First-principles data

aqueous conversion of [Fe(OH)2(H2O)3] (distorted trigonal bipyramidal, quintet) to [Fe(OH)2(H2O)] (trigonal planar, quintet), balanced by liquid water | LC-ωPBE-D3(BJ)/SMD//B3LYP-D4 with no outer waters (remark: not checked against measurements) | standard-state Gibbs free energy change (25 °C): 7.2 kJ/mol
aqueous conversion of [VO2(H2PO4)(H2O)3] (distorted octahedral, singlet, ligand bound by 1 phosphoryl O, protonated at phosphoryl O ×2) to [VO(H2PO4)(OH)2] (tetrahedral, singlet, ligand bound by 1 phosphoryl O, protonated at phosphoryl O ×2), balanced by liquid water; ligand, in any protonation state: phosphate | r2SCAN-D4/SMD//B3LYP-D4 with no outer waters (remark: not checked against measurements) | standard-state Gibbs free energy change (25 °C): -19.9 kJ/mol
aqueous conversion of [Zn(CH3S)(H2O)4]⁺ (distorted trigonal bipyramidal, singlet, ligand bound by 1 thiol S) to [Zn(CH3S)(H2O)3]⁺ (tetrahedral, singlet, ligand bound by 1 thiol S), balanced by liquid water; ligand, in any protonation state: methanethiolate | PBE0-D3(BJ)/SMD//B3LYP-D4 with no outer waters (remark: not checked against measurements) | standard-state Gibbs free energy change (25 °C): -8.0 kJ/mol
aqueous conversion of [Hf(C2O4)(H2O)6]²⁺ (square antiprismatic, singlet, ligand bound by 2 carboxyl O) to [Hf(C2O4)(H2O)5]²⁺ (capped trigonal prismatic, singlet, ligand bound by 2 carboxyl O), balanced by liquid water; ligand, in any protonation state: oxalate | ωB97M-V/SMD//B3LYP-D4 with no outer waters (remark: not checked against measurements) | standard-state Gibbs free energy change (25 °C): 11.9 kJ/mol